DFT results

[scalar-relativistic Hartree-Fock] isolated system of one neutral beryllium atom and one neutral titanium atom, lowest-lying state found, measured from the free-atom dissociation limit (remark: not checked against measurements): interatomic potential at 1.3 Å = 8.966 eV, interatomic potential at 1.4 Å = 6.853 eV, interatomic potential at 1.5 Å = 5.136 eV, interatomic potential at 1.6 Å = 3.926 eV, interatomic potential at 1.8 Å = 2.478 eV, interatomic potential at 2 Å = 1.502 eV
[LAK + Boltzmann transport with a constant mean free path] Au₂Al (space group #62), r2SCAN-optimized geometry with lattice parameters b < a < c (remark: the same calculation in r2SCAN missed its lab check): apparent carrier conc. n_Hall at 295 K (from magnitude of avg. RH) = 2.25 ×10²² cm⁻³, Hall-effect mobility at 295 K per nm of carrier mean free path = 1.83 cm2/V·s
[DFT (r2SCAN)] amorphous multicomponent oxide with In, Ga and Zn cations in a mole ratio of 2:3:1, Zn atom (bonded to 4 O; to 5 O without the defect; 2.63 Å from the defect) at an O vacancy holding one H (charge -1; as H on metal; the missing O was bonded to 1 In, 2 Ga and 1 Zn; nearest metals Zn at 1.5 Å, Ga at 1.8 Å, Ga at 2.1 Å, Zn at 2.6 Å and In at 3.6 Å) (remark: such values missed their lab check; a learned potential made the glass; metals trap two of the electrons, and in HSE06 such forms are almost never as stable as charge +1): C_Q (e²qQ/h) of ⁶⁷Zn = 34.8 MHz, quadrupolar asymmetry = 0.47
[ωB97M-V//ωB97X-D3(BJ)] gas-phase dissociation FeCp(OH)⁺ → FeCp + OH⁺ (remark: not checked against measurements; a ground state's spin is unsure; spin-contaminated): reaction energy for dissociation at 0 K = 9.65 eV
[DFT (r2SCAN)] BiReO4 (space group Cmcm), r2SCAN structure, axes a < c < b: product of bulk resistivity and electron mean free path for current along a, with constant mean free path = 13.7 ×10⁻¹⁶ Ω m², product of bulk resistivity and electron mean free path for current along b, with constant mean free path = 750 ×10⁻¹⁶ Ω m², resistivity–mean free path product for transport along c, constant-λ approximation = 19.0 ×10⁻¹⁶ Ω m², ρλ product (constant mean free path, from the direction-averaged conductivity) = 23.7 ×10⁻¹⁶ Ω m²
[r2SCAN+rVV10 on r2SCAN geometries] α-cristobalite SiO2(101) with 2.4 OSiMe3 and 2.4 OH per nm², recoil ejection of H from the surface, topmost H, bonded to 1 surface C atom, initial velocity along the outward normal, 1.63 nm² supercell, T = 0 K (remark: not checked against measurements): vertical dissociation energy for removing a neutral hydrogen atom at fixed geometry = 4.81 eV
[transition-state theory on r2SCAN+rVV10] bare TiN(100) slab, reaction Ru(tmm)(CO)3 → Ru(tmm)(CO)2* + CO* (Ru(tmm)(CO)3 = tricarbonyl(trimethylenemethane)ruthenium) at a full inhibitor layer of CF3COOH (bound by CF3COOH → C2O2F3* + ½ H2; 5.6 per nm²), less one molecule per cell,, supercell area 1.78 nm², p_gas = 10 Pa (remark: not checked against measurements; from a constrained structure, not a true saddle; with estimated vibrations): log10(k_−1/s⁻¹) for the reverse step at 250 °C = 11.0
[r2SCAN+rVV10] rock salt Al0.75Sc0.25N with Gd on 2.08% of the cation sites, stress-free, one quasi-random Al35Sc12GdN48 cell: volume per cation site = 18.48 Å^3